Computed values

compound, space group, case, method, bulk modulus [GPa]
rhombohedral V₄Mo, R3̄m, -, PET-OMat-S (machine-learned potential), 183
orthorhombic La₃Pd₄Hg₄, Immm, -, r2SCAN, 85
orthorhombic Ru₂NiSn₃, Cmmm, cell parameters taken from Fe₂NiSn₃, PET-OMat-S (machine-learned potential), 179
rhombohedral BiCsSe₂, R3̄m, -, PET-OMat-S (machine-learned potential), 30
La2AgGa, Fm-3m, on the lattice of La2AgSi, HSE06, 63
MgTaRuIr, F-43m, -, MACE-MPA-0 (machine-learned potential), 232
tetragonal MnCu₄Cd₅, P4/mmm, -, PET-OMat-S (machine-learned potential), 81
Nb3Ru3Ge2Si, P31m, -, PET-OMat-S (machine-learned potential), 194
Ag5Ge, R32, -, r2SCAN, 99
orthorhombic Ta₃FePd, Cmme, -, EAM (force field), 170
hexagonal ZrAgAl, P6̄2m, -, r2SCAN, 122
rhombohedral Zr₆CAs, R3̄, -, HSE06, 115
rhombohedral Sc₆C₃N₂, R3̄m, -, MACE-MPA-0 (machine-learned potential), 105
MgCd2Zn2O5, C2221, -, MACE-MPA-0 (machine-learned potential), 107
Cs2NaFeF6, Fm-3m, -, MACE-MPA-0 (machine-learned potential), 37
monoclinic BaLaBS₄, C2/m, -, PET-MAD-S 1.6+D3(BJ) (machine-learned potential), 47
Ga5ScN6, Pmm2, -, PET-OMat-S (machine-learned potential), 157
tetragonal NbPt₂Al₃, P4/mmm, -, PBEsol, 183
hexagonal V₄C₂SnGe, P6̄m2, -, PBEsol, 185
orthorhombic W₂Ru₅Al, Amm2, cell parameters taken from W₂Ru₅Co, PBEsol, 356
monoclinic MnAu₅, C2/m, -, PET-OMat-S (machine-learned potential), 127
tetragonal Ca₃Ag₂Al, P4/mmm, -, PET-OMat-S (machine-learned potential), 37
hexagonal KSrSb, P6₃/mmc, -, r2SCAN, 27
PdO2F, C2221, -, r2SCAN, 83
tetragonal Ir₈Ni, I4/mmm, -, PBEsol, 366
rhombohedral Sr₂AgO₂I, R3̄m, -, SevenNet-l3i5 (machine-learned potential), 47
monoclinic Co₃Pt₈, C2/m, -, EAM (force field), 269
orthorhombic C₆H₂I₂N₂O, P2₁2₁2₁, -, rVV10, 12
monoclinic AlBNP, C2/m, -, r2SCAN+rVV10, 122
rhombohedral Fe₂Te₃, R3̄, -, MACE-MPA-0 (machine-learned potential), 37
tetragonal VIr₃, I4/mmm, -, PET-OMat-S (machine-learned potential), 318
hexagonal Ca₂Ag, P6̄2m, -, PET-OMAD-S (machine-learned potential), 30